DFT results

r²SCAN predicts that AgPtF₆ in P1̄ has a max. atomic moment of 0.49 μ_B, a spontaneous magnetization of 0.11 T and an energy of the lowest non-ferromagnetic order relative to the ferromagnetic state of 3 meV per magnetic atom.
r²SCAN predicts that Th₃Fe₄Si₄ in I4/mmm has a max. atomic moment of 1.28 μ_B, a spontaneous magnetization of 0.00 T and an absolute spin polarisation at the Fermi level of 0.0 %.
r²SCAN predicts that UNiBi₂ in P4/nmm has a max. atomic moment of 2.51 μ_B, a spontaneous magnetization of 0.00 T, an absolute spin polarisation at the Fermi level of 0.0 % and an energy of the lowest non-ferromagnetic order relative to the ferromagnetic state of -26 meV per magnetic atom.
r²SCAN+U predicts that VP₂O₇ in I2₁2₁2₁ has a max. atomic moment of 0.72 μ_B, a spontaneous magnetization of 0.00 T and an energy of the lowest non-ferromagnetic order relative to the ferromagnetic state of -1 meV per magnetic atom.